Relaxed structures from a DFT study of the reaction O-InMe2* + H2O → O-InMe(OH)* + CH4 (co-reactant's ligand exchange; following O-H* + InMe3 → O-InMe2* + CH4; the grafted In is bonded to one O and one OH of the surface) on hydroxylated α-Al2O3(0001), with 15.3 bridging OH per nm²

They can include metastable forms, forms that only their symmetry keeps from distorting, and reference structures, such as a clean host or a free molecule. Many lattices were held, and may come from another functional. Learned potentials proposed many of the starting structures, and made any amorphous part.

A slab (49 Al, 1 C, 24 H, 1 In and 85 O atoms), relaxed in r2SCAN+rVV10 with the first 35 atoms held:
160
Lattice="12.5758 0 0 -6.2879 10.891 0 0 0 22.5" pbc="T T F"
Al 0.001 0 6
Al 8.085 1.556 6
Al 3.594 3.112 6
Al -0.897 4.668 6
Al 7.187 6.224 6
Al 2.696 7.78 6
Al -1.796 9.335 6
O 11.002 0.59 6.137
O 1.299 1.069 6.137
O 3.871 1.453 6.137
O 6.511 2.146 6.137
O 9.383 2.625 6.137
O -0.621 3.009 6.137
O 2.019 3.702 6.137
O 4.892 4.181 6.137
O 7.464 4.565 6.137
O -2.472 5.258 6.137
O 0.401 5.737 6.137
O 2.972 6.121 6.137
O 5.612 6.814 6.137
O -4.091 7.293 6.137
O -1.519 7.677 6.137
O 1.121 8.369 6.137
O 3.994 8.848 6.137
O 6.565 9.233 6.137
O -3.37 9.925 6.137
O -0.498 10.404 6.137
O 2.074 10.788 6.137
Al 5.39 1.038 7.002
Al 0.899 2.594 7.002
Al 8.984 4.149 7.002
Al 4.492 5.705 7.002
Al 0.001 7.261 7.002
Al -4.49 8.817 7.002
Al 3.594 10.373 7.002
Al 2.695 0.518 7.278
Al 10.78 2.075 7.279
Al 6.29 3.631 7.279
Al 1.795 5.187 7.278
Al -2.694 6.742 7.278
Al 5.391 8.298 7.281
Al 0.899 9.855 7.278
O 4.277 0.067 8.28
O 6.789 0.561 8.277
O 9.6 0.932 8.278
O -0.213 1.617 8.277
O 2.298 2.112 8.273
O 5.109 2.488 8.278
O 7.869 3.18 8.28
O 10.38 3.67 8.273
O 0.616 4.041 8.274
O 3.376 4.735 8.282
O 5.888 5.227 8.279
O 8.699 5.6 8.277
O -1.117 6.292 8.272
O 1.399 6.786 8.274
O 4.205 7.154 8.282
O 6.97 7.845 8.281
O -3.095 8.338 8.276
O -0.283 8.713 8.278
O 2.479 9.403 8.281
O 4.991 9.893 8.278
O -4.772 10.265 8.277
Al 3.596 3.106 9.144
Al -0.902 4.668 9.149
Al 2.691 7.781 9.15
Al 8.089 1.558 9.15
Al 7.189 6.221 9.151
Al -1.798 9.334 9.151
Al -6.283 10.885 9.151
Al 5.392 1.037 9.608
Al 0.892 2.585 9.602
Al 8.986 4.154 9.611
Al 4.486 5.708 9.608
Al -0.012 7.269 9.601
Al -4.488 8.814 9.611
Al 3.595 10.375 9.608
O -0.625 3.224 10.447
O 0.209 5.634 10.425
O 8.365 0.126 10.458
O 11.191 0.476 10.466
O 1.12 0.962 10.463
O 3.875 1.677 10.462
O 6.696 2.036 10.466
O 9.197 2.521 10.463
O 2.211 3.577 10.451
O 4.702 4.079 10.467
O 7.461 4.791 10.462
O -2.282 5.142 10.464
O 2.957 6.342 10.475
O 5.793 6.703 10.466
O 8.301 7.185 10.471
O -1.525 7.902 10.458
O 1.305 8.259 10.468
O 3.809 8.739 10.463
O 6.569 9.457 10.461
O -3.181 9.811 10.466
O -0.679 10.297 10.463
Al 1.754 5.157 11.326
Al 2.707 0.513 11.385
Al 10.783 2.073 11.388
Al 6.291 3.633 11.385
Al -2.685 6.726 11.404
Al 5.397 8.302 11.386
Al 0.91 9.865 11.38
Al -0.013 0.029 11.72
Al 8.068 1.584 11.719
Al 3.574 3.135 11.711
Al -0.883 4.659 11.727
Al 7.161 6.246 11.717
Al 2.689 7.803 11.72
Al -1.804 9.336 11.716
O -1.295 6.209 12.545
O 6.941 0.45 12.603
H 4.844 0.582 12.64
O 9.605 1.097 12.565
O -0.414 1.55 12.621
O 2.473 2.003 12.625
H 0.315 2.199 12.649
O 5.109 2.672 12.569
O 7.661 3.103 12.626
O -2.037 3.543 12.606
O 0.646 4.263 12.573
O 3.161 4.694 12.601
O 6.032 5.115 12.605
H 3.913 5.319 12.621
O 8.685 5.77 12.587
H 0.631 7.104 12.62
O 4.214 7.315 12.568
O 6.762 7.769 12.625
O -2.937 8.22 12.614
H 7.517 8.384 12.644
O -0.248 8.878 12.567
O 2.283 9.329 12.613
O 5.148 9.781 12.604
H 3.035 9.948 12.641
O -4.76 10.442 12.568
O -2.205 10.865 12.623
H 8.414 3.72 12.656
O 1.531 6.708 12.658
H 7.336 0.166 13.432
H 2.916 1.686 13.418
H -1.637 3.288 13.443
H 6.435 4.83 13.43
H 5.54 9.496 13.433
H 9.775 1.375 13.466
H 5.288 2.923 13.476
H 8.803 6.064 13.491
H -1.246 6.199 13.525
H 4.356 7.581 13.478
H -2.564 8.002 13.473
H -0.115 9.149 13.477
H -4.607 10.722 13.472
In 1.394 5.142 14.264
O -0.411 5.96 14.969
H 3.72 5.304 15.611
C 2.799 4.763 15.839
H 3.027 3.696 15.872
H -0.492 6.03 15.923
H 2.423 5.078 16.812

A slab (49 Al, 1 C, 24 H, 1 In and 85 O atoms), relaxed in r2SCAN+rVV10 with the first 35 atoms held:
160
Lattice="12.5758 0 0 -6.2879 10.891 0 0 0 22.5" pbc="T T F"
Al 0.001 0 6
Al 8.085 1.556 6
Al 3.594 3.112 6
Al -0.897 4.668 6
Al 7.187 6.224 6
Al 2.696 7.78 6
Al -1.796 9.335 6
O 11.002 0.59 6.137
O 1.299 1.069 6.137
O 3.871 1.453 6.137
O 6.511 2.146 6.137
O 9.383 2.625 6.137
O -0.621 3.009 6.137
O 2.019 3.702 6.137
O 4.892 4.181 6.137
O 7.464 4.565 6.137
O -2.472 5.258 6.137
O 0.401 5.737 6.137
O 2.972 6.121 6.137
O 5.612 6.814 6.137
O -4.091 7.293 6.137
O -1.519 7.677 6.137
O 1.121 8.369 6.137
O 3.994 8.848 6.137
O 6.565 9.233 6.137
O -3.37 9.925 6.137
O -0.498 10.404 6.137
O 2.074 10.788 6.137
Al 5.39 1.038 7.002
Al 0.899 2.594 7.002
Al 8.984 4.149 7.002
Al 4.492 5.705 7.002
Al 0.001 7.261 7.002
Al -4.49 8.817 7.002
Al 3.594 10.373 7.002
Al 2.694 0.519 7.277
Al 10.781 2.076 7.28
Al 6.29 3.632 7.278
Al 1.796 5.187 7.277
Al -2.695 6.74 7.279
Al 5.391 8.299 7.281
Al 0.901 9.856 7.277
O 4.28 0.066 8.281
O 6.789 0.558 8.28
O 9.602 0.933 8.276
O -0.212 1.621 8.28
O 2.299 2.112 8.27
O 5.11 2.485 8.276
O 7.868 3.177 8.279
O 10.38 3.671 8.277
O 0.615 4.047 8.28
O 3.377 4.734 8.277
O 5.887 5.225 8.275
O 8.698 5.598 8.278
O -1.118 6.294 8.277
O 1.397 6.788 8.273
O 4.205 7.154 8.278
O 6.971 7.847 8.276
O -3.093 8.337 8.277
O -0.285 8.714 8.281
O 2.48 9.403 8.281
O 4.993 9.896 8.279
O -4.771 10.266 8.278
Al 8.093 1.558 9.15
Al 3.597 3.108 9.135
Al 7.183 6.222 9.149
Al 2.695 7.781 9.148
Al -1.803 9.333 9.146
Al -0.907 4.669 9.167
Al -6.281 10.888 9.158
Al 5.396 1.033 9.607
Al 0.891 2.588 9.603
Al 8.982 4.153 9.614
Al 4.49 5.71 9.609
Al -0.008 7.274 9.593
Al -4.499 8.814 9.609
Al 3.608 10.377 9.61
O 2.216 3.576 10.445
O 0.199 5.66 10.444
O 8.372 0.131 10.452
O 11.195 0.488 10.468
O 1.124 0.965 10.462
O 3.875 1.666 10.459
O 6.696 2.03 10.468
O 9.199 2.525 10.467
O -0.61 3.24 10.462
O 4.701 4.07 10.459
O 7.452 4.786 10.458
O -2.28 5.135 10.472
O 2.95 6.336 10.456
O 5.798 6.709 10.454
O 8.294 7.179 10.453
O -1.522 7.894 10.474
O 1.306 8.259 10.47
O 3.82 8.737 10.458
O 6.57 9.462 10.467
O -3.179 9.81 10.459
O -0.675 10.288 10.474
Al 1.755 5.166 11.304
Al 2.701 0.508 11.383
Al 10.791 2.093 11.394
Al 6.29 3.629 11.391
Al -2.722 6.707 11.376
Al 5.407 8.303 11.428
Al 0.929 9.863 11.355
Al -0.013 0.033 11.731
Al 8.068 1.586 11.72
Al 3.577 3.112 11.69
Al 7.144 6.244 11.715
Al 2.745 7.812 11.717
Al -1.817 9.334 11.706
Al -0.846 4.689 11.777
O 6.942 0.426 12.603
H 4.848 0.58 12.637
O 9.606 1.118 12.57
O -0.405 1.563 12.622
O 2.477 2 12.622
O 5.106 2.66 12.566
O 7.647 3.098 12.625
O -2.007 3.564 12.625
O 0.701 4.35 12.593
O 3.194 4.68 12.582
O 5.988 5.123 12.57
H 3.991 5.25 12.626
O 8.671 5.743 12.551
O 4.241 7.354 12.551
O 6.785 7.769 12.62
O -2.967 8.221 12.577
H 7.548 8.373 12.633
O -0.266 8.818 12.61
O 2.276 9.339 12.591
O 5.14 9.802 12.594
H 3.036 9.947 12.644
O -4.754 10.449 12.567
O -2.195 10.855 12.626
H 0.329 2.204 12.659
H 8.384 3.734 12.661
O -1.402 6.196 12.652
O 1.596 6.756 12.68
H -0.813 6.952 12.74
H 0.812 7.334 12.72
H 7.378 0.145 13.414
H 2.916 1.676 13.414
H -1.596 3.279 13.447
H 9.77 1.389 13.474
H 5.286 2.91 13.474
H 6.226 4.944 13.482
H 8.866 5.952 13.464
H 4.253 7.11 13.499
H -2.7 7.978 13.465
H -0.155 9.241 13.466
H 5.411 9.48 13.458
H -4.614 10.713 13.477
In 1.781 5.179 14.256
O 3.597 6.065 14.869
H -0.121 3.935 15.756
H 3.593 6.336 15.791
C 0.624 4.689 16.012
H 0.113 5.582 16.38
H 1.27 4.308 16.804
